| Formula | Case | Theory | Remark | Result |
|---|---|---|---|---|
| chlorine-terminated Si(001)-2×1 surface with one carbon atom just beneath the reaction site | reaction GeH4(g) + Cl* → H* + GeH3Cl(g) (exchange with a surface group; the two bonds swap partners) at a surface Si atom, 2.36 nm² cell | r2SCAN+rVV10 | - | length of the new H-Si bond in the product 1.48 Å |
| otherwise clean Si(001)-2×1, strained by −1.5% in its plane | reaction PH2* → PH* + H* (decomposition of an adsorbed fragment; the group's H moves to a surface Si atom that is two bonds from its site, and its P atom bonds to a surface Si atom that is two bonds from its site) at the two atoms of one dimer (Si-PH2 and Si-H), 2.29 nm² cell | r2SCAN+rVV10 | a bare dimer is flat rather than buckled in some state | length of the new H-Si bond in the product 1.49 Å; length of the new P-Si bond in the product 2.38 Å |
| otherwise clean Si(001)-2×1 with one P atom substituted at the nearest equivalent top-layer site that is not bonded to the site | reaction BH2* → BH* + H* (decomposition of an adsorbed fragment; the group's H moves to a surface Si atom that is three or more bonds from its site, and its B atom bonds to a surface Si atom that is two bonds from its site) at the two atoms of one dimer (Si-BH2 and Si-H), 2.36 nm² cell | r2SCAN+rVV10 | a bare dimer is flat rather than buckled in some state; the surface rearranged as it relaxed | length of the new H-Si bond in the product 1.49 Å; length of the new B-Si bond in the product 2.00 Å |
| amorphous SiO$_2$ surface with an OH density of 4.1 nm⁻² | reaction C6H4N3* + H2 → benzotriazole + H* at a full inhibitor layer of benzotriazole (bound by benzotriazole + OH* → C6H4N3* + H2O; 2.1 per nm²), 1.45 nm² cell | r2SCAN+rVV10 | one patch of a glass that a learned potential made; the slab has a lower form | length of the new H-Si bond in the product 1.46 Å |
| otherwise clean Si$_{0.5}$Ge$_{0.5}$(001)-(2×1) strained to the Si lattice constant (−2.0%) | reaction BH2* → BH* + H* (decomposition of an adsorbed fragment; the group's H moves to a surface Si atom that is three or more bonds from its site, and its B atom bonds to a surface Si atom that is two bonds from its site) at the two atoms of one dimer (Si-BH2 and Si-H), 2.36 nm² cell | r2SCAN+rVV10 | a state with two lone dangling bonds may have a lower, spin-polarized form; one random arrangement of the alloy; the surface rearranged as it relaxed | length of the new H-Si bond in the product 1.49 Å; length of the new B-Si bond in the product 1.98 Å |